Calculated properties

## clean (110) surface of tungsten, reaction AlMe2(OiPr) → AlC4H10O* + CH3* (AlMe2(OiPr) = isopropoxodimethylaluminium) at a full inhibitor layer of aniline (bound by aniline → C6H6N* + ½ H2; 2.0 per nm²), A = 1.48 nm², P = 10 Pa
transition-state theory on r2SCAN+rVV10 results
remark: not checked against measurements; a higher saddle may lie on the way; the product can fall back, so it assumes a further step that takes 1 s; with estimated vibrations
log10 of the net rate per site in s⁻¹, ignoring competing reactions (150 °C): 1.3
log10 of the net rate per site in s⁻¹, ignoring competing reactions (250 °C): 1.0
log10 of the net rate per site in s⁻¹, ignoring competing reactions (350 °C): -0.4

## previously adsorbate-free (100) face of MgO loaded with 0.7 HCl per square nanometer, A = 1.41 nm² per surface cell
r2SCAN+rVV10 results
remark: from a provisional projection
mean ICOHP of the intact back bonds to Mg before the modification (surface O bonded to 1 H of the added atoms): -1.44 eV
mean ICOHP of the intact back bonds to Mg after the modification (surface O bonded to 1 H of the added atoms): -0.95 eV

## SiO(C2H5O2)(OH)2⁻ (aq), tetrahedral, singlet, ligand bound by 1 alcohol O, protonated at alcohol O; ligand, in any protonation state: ethylene glycol
ωB97M-V/SMD//B3LYP-D4 with 12 explicit outer waters results
total intrinsic atomic orbital charge on the outer waters: -0.34 e

## gas-phase ion-pair formation e⁻ + HNEtMe → CH2NHMe⁺ + CH3⁻ + e⁻, parent molecule: ethylmethylamine
B2GP-PLYP-D3(BJ)//ωB97X-D3(BJ) results
remark: not checked against measurements
thermochemical threshold energy at 0 K: 9.18 eV

## freestanding Hf0.5Zr0.5O2 membrane with (001) faces and 6 cation layers, derived from the polar oIII polymorph (Pca2_1), polar axis [001], Hf planes alternating with Zr planes, adsorbed F⁻ (positive face) and F on O sites (negative face), each at a coverage of 1 per 26 Å²
one-shot HSE06 on r2SCAN+rVV10 orbitals and geometries results
remark: not checked against measurements
surface energy (mean of both faces, relative to the crystal and free HF and H2O at 0 K): 1.00 J/m2
energy relative to the bulk monoclinic (P21/c) phase and free HF and H2O at 0 K: 341.7 meV per cation
energy of the crystal that it was cut from relative to the bulk monoclinic (P21/c) phase: 66.7 meV per cation

## Cl_O in amorphous In-Ga-Zn-O (In:Ga:Zn = 1:1:2), where the host O had one 1.97 Å bond to Zn and three bonds to In of 2.12, 2.17 and 2.30 Å
HSE06 (relaxed in HSE06) results
remark: a learned potential made the glass; not checked against measurements; one site in one model; includes a lasting rearrangement of the glass
reaction energy of filling the O vacancy (negative if favourable) (from ½Cl2, charge 0 when empty and +1 when filled, Fermi level at the conduction band minimum): -1.28 eV
reaction energy of filling the O vacancy (negative if favourable) (from ½Cl2, charge +2 when empty and +1 when filled, Fermi level at the conduction band minimum): -1.17 eV

## the gas-phase dissociative electron attachment e⁻ + Rh(EtCp)(cod) → Rh(cod) + EtCp⁻, cod: 1,5-cyclooctadiene
PBE0-D3(BJ)//ωB97X-D3(BJ) results
remark: not checked against measurements
thermochemical threshold energy at 0 K: 2.26 eV

## the gas-phase silylation SiH3N(CH3)2 + Si2H6 → CH3N(CH3)SiH2SiH3 + SiH4
transition-state theory with Eckart tunneling on CCSD(T)//ωB97X-D3(BJ) results
remark: not checked against measurements
log10 of the rate constant in cm³ molecule⁻¹ s⁻¹ (100 °C, high-pressure limit): -48.4
log10 of the rate constant in cm³ molecule⁻¹ s⁻¹ (200 °C, high-pressure limit): -41.4
log10 of the rate constant in cm³ molecule⁻¹ s⁻¹ (300 °C, high-pressure limit): -36.8
log10 of the rate constant in cm³ molecule⁻¹ s⁻¹ (400 °C, high-pressure limit): -33.6

## freestanding HfO2 membrane with (111) faces and 5 cation layers, derived from the polar oIII polymorph (Pca2_1), polar axis along c, 5 H2O adsorbed on each surface per 45 Å² cell
LDA on r2SCAN+rVV10 geometries results
remark: not checked against measurements
energy of the crystal that it was cut from relative to the bulk monoclinic (P21/c) phase: 48.6 meV per cation

## the gas-phase dissociative ionization e⁻ + SiMeCl2 → SiMeCl + Cl⁺ + 2 e⁻
ωB97M-V//ωB97X-D3(BJ) results
remark: not checked against measurements
thermochemical threshold energy at 0 K: 16.23 eV

## polar orthorhombic (Pca21) ZrO2 with Y on 12.5% of the cation sites and compensating vacancies on 3.12% of the O sites, with the dopants filling adjacent cation planes in turn, normal to the polar phase's a axis, stress-free, Zr28Y4O62 cell
r2SCAN results
remark: the polar phase is strongly distorted
lattice constant a: 5.275 Å
lattice constant b: 5.125 Å
lattice constant c: 5.132 Å

## bare TiN(100), reaction MoCl5 → MoCl4* + Cl* at a full inhibitor layer of HCOOH (bound by HCOOH → CHO2* + ½ H2; 5.6 per nm²), 1.78 nm² cell
r2SCAN+rVV10 results
remark: not checked against measurements; a product has no bond to the surface, and might desorb
reaction energy (from the separated reactants to the adsorbed products): 0.15 eV

## cubic Pd (Fm-3m, #225), solute Cd on the (111) surface, substitutional Cd on a first-layer Pd site at the terrace center, unreconstructed (557) with {100}-microfaceted (A) steps, terrace width 13.4 Å, Cd spacing 8.2 Å parallel to the step
PBEsol results
remark: converged only to about 0.04 eV
change in the work function from the clean surface's: -0.06 eV

## gas-phase dissociation SnMe(NMe2)⁺ → Sn(NMe2) + CH3⁺
ωB97M-V//ωB97X-D3(BJ) results
remark: not checked against measurements
dissociation energy at 0 K: 4.70 eV

## amorphous In-Ga-Zn oxide (In:Ga:Zn = 3:1:2), O atom (bonded to 3 In and 1 Zn; to 2 In and 1 Zn without the defect; 3.31 Å from the defect) at interstitial H (charge +1; as a hydroxyl; nearest metals Zn at 2.2 Å, Ga at 2.5 Å, In at 2.6 Å, In at 2.9 Å and In at 2.9 Å)
r2SCAN results
remark: such values missed their lab check; a learned potential made the glass
quadrupole coupling C_Q of ¹⁷O: 1.48 MHz
field-gradient asymmetry η: 0.86

## an antiparallel bilayer of HfSe2 sliding from AbC AcB to AbC BaC stacking, under a vertical pressure of 4 GPa, sites lettered from the bottom, anions in capitals
optB86b-vdW results
remark: not checked against measurements; sensitive to the choice of valence shells
energy of a shear domain wall (Frenkel-Kontorova model): 1.076 eV/nm
energy of a tensile domain wall (Frenkel-Kontorova model): 1.686 eV/nm
width of a tensile domain wall (Frenkel-Kontorova model): 4.16 nm

## Σ5 (310)[001] symmetric tilt grain boundary in C11b WSi2
PBEsol results
remark: not checked against measurements
grain boundary energy: 1.461 J/m²

## SiH3Cl(ads) → SiH3(ads) + Cl(ads) on TiSi(210) (Si termination, b < c < a setting)
rev-vdW-DF2 results
Si-Cl distance in the transition state (breaking bond): 2.67 Å
magnitude of the transition state's imaginary frequency (rigid slab): 119 cm-1
net Bader charge on the adsorbate in the transition state: -0.83 e
zero-point correction to the forward barrier: -0.02 eV

## clean (0001) surface of ruthenium, reaction Ru(EtCp)(dmpd) → C14H19Ru* + H* (by C-H scission; Ru(EtCp)(dmpd) = (2,4-dimethylpentadienyl)(ethylcyclopentadienyl)ruthenium) at a full inhibitor layer of acetic acid (bound by AcOH → C2H3O2* + ½ H2; 7.6 per nm²), less one molecule per cell,, A = 1.57 nm², P = 10 Pa
transition-state theory on optB88-vdW//r2SCAN+rVV10 results
remark: not checked against measurements; a product has no bond to the surface, and might desorb; assumes that the H is carried off; with estimated vibrations
log10 of the net rate per site in s⁻¹, ignoring competing reactions (150 °C): -12.3
log10 of the net rate per site in s⁻¹, ignoring competing reactions (250 °C): -10.2
log10 of the net rate per site in s⁻¹, ignoring competing reactions (350 °C): -8.7

## ZrO2 glass, one Ne atom
rev-vdW-DF2 on r2SCAN+rVV10 geometries results
remark: not checked against measurements; a learned potential made the glass
solution energy at the lowest site (from the free gas, negative if bound, median over 5 cells): 0.44 eV

## SiCl3F adsorbate on CoSi2(111), Si-terminated
rev-vdW-DF2 results
F-Si bond length within the adsorbate: 1.59 Å
Si-Cl bond length within the adsorbate: 2.03 Å

## Si-Ge bond oxidation in an aqueous medium with H2O2 as the oxidizing agent (SiGe represented by a Si(GeH3)(OH)2-GeH3 cluster), stepwise oxidation mechanism, 3 additional explicit waters, etchant concentration 1 mol/L
LC-ωPBE-D3(BJ)/SMD//B3LYP-D4 results
remark: this method missed its lab check
Gibbs energy of the reactant complex relative to the separated reactants (25 °C): 22.7 kJ/mol
Gibbs energy of the first transition state relative to the separated reactants (Si-O forms and H transfer, 25 °C): 71.6 kJ/mol
Gibbs energy of the intermediate relative to the separated reactants (adduct, 25 °C): 72.9 kJ/mol
Gibbs energy of the second transition state relative to the separated reactants (Ge-O forms, Si-Ge breaks, O-O breaks and 2 H transfers, 25 °C): 121.7 kJ/mol
Gibbs energy of the product complex relative to the separated reactants (25 °C): -448.5 kJ/mol

## isolated system of one neutral neon atom and one neutral titanium atom, lowest electronic state found, unrestricted calculation
scalar-relativistic CCSD(T) results
remark: unlike r2SCAN's
net number of unpaired spins (2.6 Å apart): 2
net number of unpaired spins (2.8 Å apart): 2

## amorphous SiO2 with 4.1 OH per nm², reaction O-H* + Ru(tmm)(CO)3 → O-Ru(CO)3(tmm·H)* (Ru(tmm)(CO)3 = tricarbonyl(trimethylenemethane)ruthenium) at a full inhibitor layer of trimethoxy(propyl)silane (bound by Si(nPr)(OMe)3 + H* → SiC5H13O2* + CH4O; 2.8 per nm²), less one molecule per cell,, 1.45 nm² cell
HSE06-D3(BJ)//r2SCAN+rVV10 results
remark: not checked against measurements; an unconfirmed saddle; one patch of a glass that a learned potential made; the slab has a lower form
transition-state energy (relative to the separated reactants): 0.84 eV
activation barrier (from the adsorbed state): 1.68 eV
shift of the transition-state energy by the inhibitor (inhibited less uninhibited surface, each at its best site): 0.72 eV

## OSG network (SiCOH) of composition Si32C16O48H32 whose bridging units are 25% CH2, one CH4 molecule, at the minimum-energy site of one simulation cell, centre 2.81 Å from the closest atom of the guest-free glass, closest contact H···H = 2.49 Å
r2SCAN+rVV10 results
remark: not checked against measurements; the glass is a bond-switching model
solution energy (from the free gas, negative if bound): -0.29 eV
zero-point correction to the solution energy: 0.03 eV

## SiHF on the (111) surface of rhodium
rev-vdW-DF2 results
net Bader charge on the adsorbate: 0.58 e
work function change on adsorption (one adsorbate per 1.01 nm²): 0.16 eV
highest harmonic wavenumber of the adsorbate: 2081 cm-1

## amorphous InGaZnO4 cooled from the melt at 270 K/ps, Zn atom (bonded to 4 O; 3.56 Å from the defect) at an O vacancy (charge +2; the missing O was bonded to 1 In, 1 Ga and 1 Zn; nearest metals In at 2.6 Å, Zn at 2.7 Å, Zn at 2.8 Å, Ga at 2.9 Å and In at 3.1 Å)
LAK on r2SCAN geometries results
remark: such values missed their lab check; a learned potential made the glass; includes a lasting rearrangement of the glass
quadrupole coupling C_Q of ⁶⁷Zn: -20.0 MHz

## polar orthorhombic (Pca21) Hf0.5Zr0.5O2 with Y on 6.25% of the cation sites and compensating vacancies on 1.56% of the O sites, film orientation (001), biaxial strain 0%, one Hf15Zr15Y2O63 SQS, switching path: uniform, polar ↔ spacer layer swap
r2SCAN results
remark: not checked against measurements
energy of the reversed state relative to the start, with the dopants left in place: 16.5 meV per formula unit
spontaneous polarization (half the charge switched along c): 46.6 μC/cm²

## the reaction H2O* → OH* + H* on Cu(111)
optB88-vdW//rev-vdW-DF2 results
remark: not checked against measurements
reaction energy (each species adsorbed separately): 0.02 eV

## an isolated pair of neutral Nb and Ru atoms, lowest electronic state found, classical scattering by the repulsive part of the potential, Ru striking Nb at rest, by laboratory energy
scalar-relativistic r2SCAN results
remark: not checked against measurements
nuclear stopping cross section (at 209 eV): 453 eV Å²
nuclear stopping cross section (at 626 eV): 926 eV Å²
nuclear stopping cross section (at 2088 eV): 1820 eV Å²
nuclear stopping cross section (at 6264 eV): 2900 eV Å²

## elementary step AlH(CH3)2Cl* + TiCl3* → Ti(CH3)Cl3* + AlH(CH3)Cl* on the Al-terminated (110) surface of γ-TiAl
RPBE//rev-vdW-DF2 results
remark: a bond is so stretched that an adsorbate may be little more than its pieces; may include the slab's own magnetism
activation barrier from the separately adsorbed reactants: 0.88 eV

## AlN(10-10) with adsorbed NH2 (one per top Al) and H (one per top N), reaction N-H* + N-AlMeCl* → (N)2AlCl* + CH4 (later ligand exchange; following N-H* + AlMe2Cl → N-AlMeCl* + CH4; the grafted Al is bonded to one N and one NH2 of the surface), lateral cell area of 0.93 nm²
transition-state theory on rev-vdW-DF2//r2SCAN+rVV10 results
remark: r2SCAN+rVV10 missed its lab check on barriers; may be largely strain
log10 of the rate constant of crossing the barrier in s⁻¹ (100 °C): -7.1
log10 of the rate constant of crossing the barrier in s⁻¹ (200 °C): -2.9
log10 of the rate constant of crossing the barrier in s⁻¹ (300 °C): -0.2
log10 of the rate constant of crossing the barrier in s⁻¹ (400 °C): 1.8